Relaxed structures from a DFT study of these cases:
- an O vacancy with added F near the interface of orthorhombic HfO2(100) on amorphous SiO2
- an O vacancy near the interface of orthorhombic HfO2(100) on amorphous SiO2

They can include metastable forms and reference structures, such as a clean host or a free molecule. Learned potentials proposed many of the starting structures, and made any amorphous part.

A periodic cell (FHf50O173Si37, charge +1), relaxed in HSE06:
261
Lattice="11.2608 0 0 0.0512 11.2991 0 0 0 25.829" pbc="T T T"
O 9.635 7.969 0.003
O 11.152 10.226 0.038
O 6.707 1.082 0.139
O 2.858 6.014 0.14
O 4.925 7.656 0.219
O 9.266 1.906 0.287
O 0.329 6.761 0.312
O 7.23 8.848 0.272
O 4.864 4.15 0.418
O 2.434 10.92 0.38
Hf 2.394 1.832 0.935
Hf 9.07 4.11 0.937
Hf 1.081 4.955 0.932
Hf 3.537 9.295 1.07
Hf 11.243 8.569 1.177
Hf 6.798 10.691 1.246
Hf 5.877 2.792 1.338
Hf 4.606 5.881 1.265
Hf 10.417 0.607 1.421
Hf 8.187 7.377 1.394
O 4.217 1.607 1.783
O 10.859 3.707 1.842
O 8.748 10.707 1.753
O 6.539 6.192 1.876
O 1.844 8.431 1.891
O 0.933 1.094 2.444
O 7.663 3.326 2.409
O 2.01 3.393 2.43
O 5.312 10.059 2.396
O 9.88 7.905 2.546
O 3.209 5.57 2.643
O 8.844 5.593 2.577
O 4.143 7.886 2.643
O 6.461 1.018 2.714
O 10.989 10.189 2.667
O 0.714 6.126 2.944
O 5.289 3.992 3.032
O 7.476 8.632 2.993
O 3.012 10.69 3.017
O 9.763 1.627 3.105
Hf 4.589 0.514 3.582
Hf 0.257 2.84 3.593
Hf 7.021 5.096 3.626
Hf 2.404 7.296 3.592
Hf 9.228 9.66 3.691
Hf 5.626 8.558 3.947
Hf 7.919 1.809 3.997
Hf 3.418 4.059 3.993
Hf 10.258 6.28 4.002
Hf 1.256 10.837 3.961
O 3.487 1.968 4.463
O 10.302 4.228 4.519
O 5.805 6.502 4.485
O 1.254 8.756 4.505
O 8.069 11.062 4.526
O 0.51 1.286 5.01
O 7.275 3.557 5.043
O 9.529 8.078 5.042
O 5.045 10.32 5.006
O 2.74 5.805 5.097
O 1.666 3.542 5.205
O 8.428 5.81 5.208
O 3.93 8.053 5.25
O 10.668 10.341 5.24
O 6.15 1.298 5.298
O 9.127 2.028 5.747
O 4.657 4.253 5.717
O 0.168 6.519 5.724
O 6.92 8.798 5.68
O 2.455 11.051 5.713
Hf 2.295 1.796 6.241
Hf 4.551 6.319 6.249
Hf 0.067 8.604 6.236
Hf 9.069 4.074 6.263
Hf 6.817 10.853 6.251
Hf 10.317 0.626 6.574
Hf 5.846 2.868 6.626
Hf 1.357 5.12 6.63
Hf 8.074 7.405 6.571
Hf 3.634 9.643 6.588
O 6.387 6.224 7.129
O 1.904 8.524 7.129
O 4.103 1.771 7.198
O 10.887 3.977 7.172
O 8.63 10.8 7.162
O 0.818 1.144 7.572
O 9.848 7.948 7.624
O 5.381 10.21 7.625
O 7.611 3.438 7.697
O 3.138 5.646 7.658
O 8.746 5.671 7.831
O 10.994 10.183 7.797
O 6.494 1.161 7.934
O 1.984 3.377 7.887
O 4.25 7.956 7.863
O 0.764 6.255 8.349
O 7.484 8.536 8.338
O 9.734 1.755 8.409
O 5.271 3.942 8.417
O 3.057 10.785 8.361
Hf 2.478 7.425 8.836
Hf 9.181 9.718 8.847
Hf 4.712 0.629 8.917
Hf 0.185 2.85 8.885
Hf 6.925 5.21 8.888
Hf 1.212 10.803 9.13
Hf 10.152 6.441 9.15
Hf 7.891 1.919 9.303
Hf 3.46 3.966 9.271
Hf 5.671 8.656 9.284
O 5.655 6.565 9.721
O 1.209 8.758 9.659
O 10.427 4.386 9.895
O 3.522 1.924 9.996
O 8.242 11.229 9.954
O 0.637 1.233 10.094
O 2.736 5.778 10.176
O 9.526 8.16 10.213
O 5.138 10.425 10.211
O 10.647 10.379 10.327
O 7.3 3.709 10.38
O 8.404 5.939 10.384
O 1.639 3.48 10.522
O 6.17 1.452 10.574
O 3.842 8.141 10.581
O 4.601 4.272 11.048
O 11.26 6.613 10.992
O 6.938 8.904 10.974
O 9.142 2.234 11.115
O 2.243 10.836 11.13
Hf 4.412 6.341 11.445
Hf 0.072 8.695 11.412
Hf 2.141 1.562 11.534
Hf 9.045 4.265 11.484
Hf 1.203 5.182 11.483
Hf 6.671 10.916 11.637
Hf 9.896 0.429 11.653
Hf 8.16 7.52 11.835
Hf 5.949 3.02 12.039
O 6.34 6.257 12.15
O 1.717 8.294 12.333
Hf 3.272 9.469 12.301
F 0.291 1.437 12.537
O 10.914 4.112 12.515
O 8.395 11.056 12.561
O 2.605 5.888 12.772
O 9.819 8.187 12.851
O 10.895 10.334 12.919
O 3.424 1.005 12.982
O 8.778 5.772 12.973
O 5.119 10.328 13.042
O 6.047 1.228 13.061
O 7.538 3.735 13.182
O 4.544 7.514 13.237
O 1.946 3.341 13.304
O 4.631 3.378 13.508
O 7.213 8.161 13.547
Si 6.064 7.077 13.591
Si 4.759 0.487 13.754
Si 0.44 3.816 13.896
Si 10.241 9.291 13.992
Si 7.85 5.074 14.134
O 2.722 9.791 14.209
Si 3.298 3.485 14.342
Si 2.259 6.01 14.404
O 0.757 5.311 14.459
O 6.498 5.871 14.619
O 11.023 2.705 14.77
O 0.247 8.725 14.797
O 3.241 4.929 15.068
O 9.101 9.59 15.091
O 2.362 7.369 15.203
Si 1.813 8.903 15.181
O 4.756 0.656 15.378
O 2.908 2.388 15.461
O 8.771 4.944 15.452
O 0.36 0.321 15.919
Si 11.041 1.806 16.118
Si 4.119 1.807 16.362
O 9.453 7.349 16.427
O 9.488 1.639 16.511
O 5.088 3.109 16.526
Si 9.129 8.938 16.592
Si 9.388 5.767 16.729
O 1.726 9.522 16.692
O 10.791 5.048 17.098
Si 0.503 10.496 17.114
O 0.583 2.677 17.218
O 7.498 3.073 17.337
O 10.355 9.7 17.343
O 7.71 9.13 17.39
Si 8.709 2.157 17.821
Si 6.032 3.555 17.76
O 3.664 1.379 17.859
Si 11.083 3.801 18.105
O 8.574 5.544 18.081
O 6.052 5.127 18.165
O 0.725 0.064 18.456
O 8.142 0.887 18.617
O 9.752 3.059 18.678
Si 7.027 8.891 18.867
O 5.555 2.703 19.041
Si 7.298 5.792 19.002
O 5.419 9.027 19.159
Si 4.233 1.828 19.333
O 0.722 4.266 19.331
O 7.281 7.363 19.268
O 1.272 6.849 19.648
O 0.606 9.341 19.932
O 7.745 9.923 19.88
Si 0.322 10.911 19.942
Si 8.428 0.051 19.962
O 4.667 0.512 20.129
O 10.035 11.147 20.183
O 3.287 2.659 20.368
O 7.461 5.062 20.426
Si 1.175 5.398 20.357
O 3.076 8.658 20.418
Si 1.533 8.192 20.516
Si 4.676 8.751 20.594
O 2.643 5.097 20.919
O 1.036 0.417 21.094
O 7.931 0.928 21.196
O 5.085 4.34 21.198
O 5.209 7.41 21.33
Si 3.572 3.896 21.411
O 0.182 5.489 21.637
Si 4.677 0.156 21.711
Si 6.579 4.613 21.698
O 5.052 9.887 21.69
O 0.98 7.942 22.023
O 7.217 3.261 22.278
O 3.265 0.417 22.388
Si 7.223 1.664 22.404
Si 1.692 0.645 22.535
O 5.738 1.052 22.53
O 6.486 5.757 22.843
Si 0.419 6.617 22.783
Si 5.464 7.013 22.878
O 3.366 3.66 23.006
O 1.388 2.121 23.128
O 4.079 6.703 23.633
O 1.214 10.875 23.644
O 10.328 6.741 23.65
O 6.174 8.213 23.73
O 8.084 1.382 23.753
O 1.597 6.253 23.811
Si 2.504 2.837 24.102
Si 2.806 6.964 24.628
O 3.307 1.737 24.948
O 2.64 8.484 25.149
Si 7.903 1.916 25.239
Si 10.133 6.425 25.24
Si 5.863 8.681 25.222
Si 1.133 11.064 25.225
O 1.862 3.567 25.465
O 10.627 4.779 25.497
O 7.412 3.414 25.602
O 5.194 10.104 25.611
O 0.577 1.229 25.751
O 8.592 5.882 25.805

A periodic cell (FHf50O174Si37, charge -1), relaxed in r2SCAN:
262
Lattice="11.2608 0 0 0.0512 11.2991 0 0 0 25.829" pbc="T T T"
O 9.639 8.006 0.012
O 11.159 10.251 0.038
O 6.707 1.098 0.126
O 2.86 6.032 0.18
O 4.927 7.667 0.23
O 9.268 1.923 0.296
O 0.33 6.783 0.337
O 7.23 8.859 0.272
O 4.855 4.16 0.424
O 2.449 10.939 0.389
Hf 2.409 1.861 0.942
Hf 9.072 4.136 0.937
Hf 1.079 4.968 0.94
Hf 3.54 9.306 1.081
Hf 11.25 8.6 1.187
Hf 6.803 10.71 1.24
Hf 5.878 2.804 1.345
Hf 4.614 5.894 1.285
Hf 10.424 0.631 1.429
Hf 8.198 7.397 1.401
O 8.752 10.713 1.742
O 4.228 1.605 1.786
O 10.861 3.694 1.831
O 6.556 6.191 1.865
O 1.848 8.437 1.898
O 7.675 3.332 2.409
O 2.018 3.41 2.43
O 5.327 10.063 2.396
O 0.949 1.101 2.45
O 8.863 5.599 2.563
O 4.15 7.894 2.642
O 9.897 7.912 2.554
O 6.47 1.026 2.711
O 3.235 5.579 2.674
O 10.992 10.206 2.672
O 0.727 6.108 2.949
O 5.297 3.984 3.039
O 7.484 8.623 3.003
O 3.022 10.68 3.025
O 9.764 1.626 3.115
Hf 4.601 0.522 3.597
Hf 0.266 2.85 3.603
Hf 7.034 5.103 3.633
Hf 2.417 7.306 3.611
Hf 9.239 9.668 3.707
Hf 7.919 1.819 4.007
Hf 3.422 4.062 4.013
Hf 10.269 6.285 4.007
Hf 5.633 8.564 3.955
Hf 1.262 10.845 3.972
O 3.476 1.961 4.453
O 10.292 4.221 4.508
O 5.794 6.498 4.468
O 1.237 8.751 4.496
O 8.057 11.058 4.519
O 0.501 1.292 5.011
O 7.266 3.563 5.044
O 9.524 8.082 5.044
O 5.039 10.321 5.014
O 2.729 5.81 5.115
O 1.665 3.54 5.206
O 8.431 5.811 5.189
O 3.916 8.055 5.231
O 10.666 10.345 5.245
O 6.141 1.299 5.293
O 4.645 4.246 5.721
O 0.161 6.508 5.725
O 6.908 8.79 5.685
O 2.444 11.042 5.718
O 9.113 2.019 5.755
Hf 2.289 1.797 6.263
Hf 9.062 4.076 6.275
Hf 4.548 6.328 6.263
Hf 0.065 8.604 6.253
Hf 6.818 10.859 6.266
Hf 10.315 0.631 6.596
Hf 5.829 2.869 6.648
Hf 1.352 5.113 6.646
Hf 8.08 7.399 6.579
Hf 3.633 9.642 6.599
O 6.395 6.19 7.09
O 1.906 8.514 7.118
O 4.106 1.721 7.173
O 10.889 3.945 7.151
O 8.632 10.777 7.152
O 0.825 1.125 7.572
O 9.861 7.922 7.623
O 5.393 10.197 7.641
O 7.606 3.419 7.694
O 3.143 5.633 7.676
O 8.745 5.657 7.809
O 4.262 7.936 7.82
O 10.987 10.169 7.796
O 6.498 1.146 7.935
O 1.98 3.368 7.902
O 0.758 6.222 8.338
O 7.494 8.511 8.324
O 9.732 1.725 8.417
O 5.231 3.923 8.413
O 3.063 10.764 8.363
Hf 4.722 0.634 8.938
Hf 0.177 2.869 8.926
Hf 6.918 5.189 8.888
Hf 2.493 7.397 8.855
Hf 9.184 9.694 8.859
Hf 1.213 10.776 9.127
Hf 10.164 6.39 9.168
Hf 7.896 1.909 9.328
Hf 3.405 4.018 9.328
Hf 5.672 8.662 9.272
O 5.658 6.561 9.649
O 1.187 8.715 9.627
O 10.258 4.313 9.808
O 8.214 11.197 9.929
O 3.506 1.942 9.961
O 0.624 1.215 10.072
O 2.7 5.806 10.228
O 9.553 8.131 10.209
O 5.106 10.419 10.241
O 10.655 10.337 10.336
O 7.262 3.688 10.373
O 8.368 5.941 10.367
O 3.853 8.159 10.477
O 6.139 1.435 10.578
O 1.585 3.52 10.592
O 6.957 8.905 10.936
O 4.619 4.283 11.026
O 11.251 6.527 11.002
O 9.087 2.176 11.144
O 2.225 10.801 11.084
Hf 4.422 6.377 11.405
Hf 0.127 8.628 11.42
Hf 2.153 1.541 11.487
Hf 8.989 4.246 11.48
Hf 6.698 10.911 11.639
Hf 9.94 0.387 11.671
Hf 1.217 5.238 11.839
Hf 8.203 7.522 11.821
Hf 5.866 3.023 12.077
O 6.343 6.342 12.104
O 1.83 8.2 12.249
Hf 3.348 9.482 12.265
O 10.8 3.958 12.492
O 0.28 1.455 12.567
O 8.425 11.006 12.563
O 3.009 5.766 12.801
O 3.469 0.948 12.903
O 9.877 8.121 12.854
O 10.949 10.259 12.92
O 8.728 5.769 12.953
O 6.078 1.243 13.087
O 4.588 7.727 13.103
O 5.187 10.327 13.057
O 1.878 3.242 13.231
O 7.42 3.777 13.169
Si 0.26 2.834 13.4
O 4.508 3.367 13.547
Si 6.063 7.199 13.525
O 7.265 8.229 13.515
Si 4.785 0.485 13.752
O 0.803 5.827 13.75
Si 10.331 9.2 14.012
Si 7.758 5.119 14.119
O 2.736 9.833 14.13
Si 2.286 6.081 14.299
Si 3.139 3.455 14.366
O 6.401 5.965 14.556
O 10.961 2.602 14.834
O 0.368 8.643 14.772
O 2.88 4.836 15.148
O 2.6 7.402 15.145
Si 1.927 8.883 15.144
O 9.214 9.471 15.141
O 4.752 0.657 15.374
O 2.819 2.278 15.431
O 8.603 4.936 15.448
O 0.321 0.232 15.954
Si 10.997 1.73 16.207
Si 4.061 1.794 16.349
O 9.624 7.196 16.412
O 4.958 3.156 16.503
O 9.437 1.522 16.583
Si 9.276 8.769 16.63
O 1.858 9.5 16.648
Si 9.443 5.584 16.71
O 10.657 4.609 16.965
Si 0.6 10.412 17.126
O 7.405 3.046 17.206
O 0.577 2.51 17.306
O 7.846 8.989 17.426
O 10.498 9.54 17.393
Si 5.979 3.584 17.691
Si 8.604 2.159 17.811
O 3.675 1.338 17.86
O 6.048 5.157 18.097
O 8.587 5.585 18.071
Si 11.123 3.579 18.372
O 0.977 11.209 18.48
O 7.911 0.928 18.618
O 9.566 3.056 18.716
Si 7.117 8.866 18.899
O 5.517 2.764 19.006
O 0.511 4.948 19.02
Si 7.303 5.783 18.963
O 5.505 9.11 19.19
Si 4.245 1.825 19.323
O 7.242 7.336 19.356
F 0.468 2.706 19.671
O 1.575 7.122 19.78
Si 8.415 0.11 19.909
O 7.885 9.901 19.879
Si 0.335 11.011 19.946
O 10.003 0.094 19.95
O 4.747 0.538 20.14
O 0.48 9.434 20.225
Si 1.177 5.628 20.265
O 3.302 2.605 20.398
O 7.432 5.008 20.369
O 3.121 9.077 20.524
Si 4.734 8.91 20.625
Si 1.633 8.435 20.692
O 2.55 5.022 20.846
O 1.026 0.487 21.132
O 7.933 0.884 21.23
O 5.038 4.375 21.176
O 5.093 7.494 21.339
Si 3.526 3.893 21.381
Si 6.546 4.624 21.648
O 0.185 5.739 21.561
Si 4.734 0.221 21.734
O 5.248 9.982 21.74
O 1.199 8.063 22.224
O 7.225 3.302 22.264
O 3.297 0.41 22.39
Si 7.248 1.706 22.398
Si 1.723 0.675 22.541
O 5.737 1.168 22.574
O 6.47 5.8 22.769
Si 0.485 6.714 22.808
Si 5.428 7.037 22.856
O 3.373 3.705 23.001
O 1.423 2.14 23.165
O 8.116 1.431 23.75
O 4.073 6.689 23.654
O 10.376 6.826 23.667
O 6.16 8.214 23.73
O 1.246 10.898 23.654
O 1.596 6.191 23.858
Si 2.54 2.874 24.112
Si 2.8 6.956 24.646
O 3.355 1.781 24.966
Si 7.908 1.942 25.238
Si 10.146 6.461 25.239
O 2.632 8.485 25.157
Si 5.86 8.69 25.222
Si 1.147 11.087 25.231
O 1.881 3.593 25.478
O 10.632 4.802 25.491
O 7.412 3.441 25.604
O 5.19 10.119 25.605
O 0.591 1.256 25.759
O 8.598 5.912 25.788

A periodic cell (FHf50O174Si37, charge -1), relaxed in r2SCAN:
262
Lattice="11.2608 0 0 0.0512 11.2991 0 0 0 25.829" pbc="T T T"
O 2.849 6.041 -0.001
O 9.667 7.991 0.006
O 6.723 1.108 0.139
O 11.198 10.204 0.11
O 0.396 6.806 0.211
O 4.984 7.679 0.212
O 9.29 1.93 0.304
O 7.271 8.873 0.251
O 4.842 4.144 0.411
O 2.49 10.961 0.453
Hf 2.411 1.861 0.946
Hf 9.087 4.155 0.916
Hf 1.103 4.996 0.897
Hf 3.596 9.329 1.095
Hf 4.592 5.907 1.198
Hf 11.268 8.536 1.222
Hf 6.818 10.711 1.238
Hf 5.885 2.806 1.343
Hf 10.43 0.611 1.437
Hf 8.192 7.381 1.371
O 4.233 1.608 1.786
O 10.88 3.736 1.812
O 6.54 6.161 1.831
O 8.762 10.717 1.75
O 1.893 8.439 1.869
O 7.681 3.335 2.396
O 2.021 3.402 2.424
O 5.334 10.068 2.385
O 0.952 1.095 2.45
O 8.857 5.601 2.546
O 3.19 5.575 2.571
O 4.179 7.878 2.636
O 9.87 7.904 2.55
O 6.477 1.029 2.714
O 10.996 10.189 2.698
O 0.706 6.176 2.893
O 5.295 3.977 3.04
O 7.48 8.619 2.984
O 9.775 1.642 3.105
O 3.038 10.677 3.053
Hf 4.609 0.531 3.606
Hf 0.267 2.852 3.589
Hf 7.029 5.102 3.616
Hf 2.433 7.313 3.592
Hf 9.238 9.66 3.712
Hf 7.927 1.825 4.003
Hf 3.424 4.071 3.978
Hf 10.265 6.286 4.004
Hf 5.647 8.563 3.956
Hf 1.27 10.845 3.979
O 3.484 1.977 4.447
O 10.303 4.229 4.499
O 5.804 6.497 4.465
O 1.257 8.746 4.494
O 8.073 11.064 4.519
O 0.508 1.296 5.004
O 7.274 3.566 5.036
O 9.537 8.076 5.045
O 5.059 10.321 5.008
O 2.749 5.808 5.068
O 1.669 3.548 5.197
O 8.436 5.811 5.189
O 3.928 8.055 5.235
O 6.151 1.303 5.295
O 10.68 10.338 5.258
O 4.646 4.248 5.714
O 0.181 6.506 5.71
O 6.932 8.79 5.679
O 2.458 11.048 5.724
O 9.125 2.023 5.753
Hf 2.295 1.805 6.259
Hf 9.069 4.076 6.278
Hf 4.559 6.323 6.26
Hf 0.079 8.599 6.258
Hf 6.83 10.861 6.267
Hf 10.324 0.63 6.599
Hf 5.832 2.876 6.646
Hf 1.359 5.112 6.642
Hf 8.089 7.396 6.588
Hf 3.644 9.641 6.601
O 6.4 6.193 7.099
O 1.913 8.523 7.135
O 4.116 1.723 7.168
O 10.899 3.949 7.153
O 8.642 10.774 7.16
O 0.833 1.128 7.558
O 9.873 7.918 7.628
O 5.402 10.195 7.626
O 7.611 3.422 7.695
O 3.143 5.641 7.662
O 8.753 5.656 7.823
O 4.269 7.936 7.834
O 10.998 10.165 7.807
O 6.511 1.147 7.936
O 1.994 3.369 7.904
O 0.764 6.218 8.343
O 7.502 8.508 8.334
O 9.743 1.726 8.421
O 5.236 3.926 8.418
O 3.08 10.762 8.373
Hf 4.737 0.635 8.932
Hf 0.197 2.857 8.927
Hf 6.925 5.189 8.903
Hf 2.506 7.39 8.873
Hf 9.195 9.688 8.867
Hf 1.233 10.743 9.137
Hf 10.175 6.384 9.185
Hf 7.906 1.906 9.334
Hf 3.414 4.012 9.346
Hf 5.677 8.653 9.284
O 5.665 6.553 9.673
O 1.189 8.69 9.655
O 10.279 4.304 9.828
O 8.234 11.195 9.94
O 0.671 1.195 10.045
O 3.53 1.94 9.972
O 2.707 5.798 10.24
O 9.56 8.124 10.225
O 5.159 10.426 10.209
O 10.667 10.326 10.347
O 7.278 3.686 10.386
O 8.378 5.934 10.388
O 3.863 8.159 10.514
O 6.157 1.438 10.59
O 1.59 3.507 10.602
O 4.628 4.279 11.042
O 11.242 6.506 11.035
O 6.964 8.89 10.957
O 9.102 2.17 11.145
O 2.238 10.767 11.116
Hf 4.419 6.381 11.433
Hf 0.115 8.618 11.45
Hf 2.172 1.512 11.485
Hf 9.016 4.233 11.493
Hf 6.694 10.899 11.643
Hf 9.934 0.372 11.672
Hf 8.205 7.516 11.848
Hf 1.21 5.212 11.87
Hf 5.884 3.021 12.084
O 6.34 6.324 12.141
O 1.804 8.174 12.299
Hf 3.291 9.464 12.401
O 0.303 1.437 12.518
O 10.794 3.912 12.564
O 8.421 11.002 12.569
O 2.99 5.773 12.821
O 3.454 0.911 12.937
O 9.863 8.148 12.888
O 10.963 10.267 12.935
O 8.749 5.759 12.976
O 6.068 1.231 13.093
O 5.182 10.305 13.065
O 1.901 3.224 13.235
O 7.445 3.757 13.196
O 4.584 7.7 13.168
Si 0.295 2.77 13.422
O 7.264 8.213 13.545
O 4.525 3.365 13.555
Si 6.069 7.176 13.565
Si 4.787 0.462 13.762
O 0.789 5.796 13.78
Si 10.32 9.242 14.047
Si 7.788 5.097 14.136
Si 2.267 6.091 14.331
O 2.683 9.81 14.253
Si 3.156 3.456 14.371
O 6.446 5.945 14.597
O 0.31 8.648 14.848
O 11.104 2.398 14.861
O 9.168 9.599 15.117
O 2.89 4.835 15.157
O 2.529 7.398 15.206
Si 1.849 8.894 15.307
O 4.751 0.6 15.387
O 2.855 2.28 15.443
O 8.662 4.904 15.471
O 0.496 0.064 16.211
Si 11.165 1.54 16.268
Si 4.074 1.745 16.355
O 9.404 7.324 16.358
O 5.042 3.053 16.515
O 9.566 1.455 16.57
Si 9.145 8.925 16.615
Si 9.395 5.745 16.674
O 1.802 9.379 16.845
O 10.825 5.042 16.953
O 0.638 2.645 17.222
O 7.468 2.848 17.299
O 7.675 9.109 17.356
O 10.312 9.597 17.476
Si 0.591 10.236 17.638
Si 6.047 3.447 17.72
Si 8.77 2.063 17.816
O 3.649 1.315 17.868
Si 11.108 3.812 18
O 6.12 5.03 18.067
O 8.643 5.535 18.075
O 9.726 3.143 18.544
O 0.484 0.353 18.581
O 8.317 0.828 18.74
Si 6.998 8.849 18.826
Si 7.319 5.735 18.935
O 5.532 2.671 19.042
O 5.391 9.021 19.126
O 0.701 4.335 19.245
O 7.21 7.303 19.197
O 0.887 9.404 19.153
Si 4.212 1.79 19.338
O 1.377 6.866 19.474
O 7.719 9.837 19.884
Si 8.54 11.208 20.047
Si 0.078 0.391 20.126
O 4.666 0.499 20.169
Si 1.201 5.468 20.247
Si 1.486 8.345 20.151
O 3.245 2.619 20.364
O 7.437 5.01 20.369
O 3.062 8.684 20.449
O 10.054 10.835 20.412
F 10.991 1.898 20.492
Si 4.658 8.748 20.57
O 2.651 5.096 20.841
O 1.211 0.026 21.203
O 5.068 4.273 21.225
O 7.955 0.815 21.255
O 5.222 7.399 21.293
Si 3.528 3.883 21.38
O 0.213 5.651 21.529
O 0.675 8.202 21.603
Si 4.734 0.123 21.746
Si 6.578 4.574 21.66
O 5.111 9.856 21.682
O 7.254 3.233 22.238
Si 7.27 1.638 22.412
O 3.37 0.372 22.519
Si 1.785 0.49 22.615
O 5.785 1.034 22.57
Si 0.37 6.904 22.559
O 6.518 5.741 22.791
Si 5.51 7.014 22.837
O 3.262 3.683 22.977
O 1.405 1.982 23.143
O 1.63 6.7 23.546
O 4.146 6.713 23.631
O 10.347 6.859 23.571
O 6.232 8.208 23.706
O 1.309 10.75 23.746
O 8.137 1.403 23.77
Si 2.476 2.808 24.086
Si 2.834 7.082 24.54
O 3.34 1.778 24.967
O 2.758 8.578 25.149
Si 7.929 1.943 25.249
Si 10.166 6.481 25.158
Si 5.905 8.702 25.192
Si 1.184 11.033 25.302
O 1.824 3.572 25.435
O 10.647 4.831 25.45
O 7.428 3.444 25.592
O 5.242 10.132 25.586
O 8.609 5.918 25.742
O 0.598 1.213 25.76
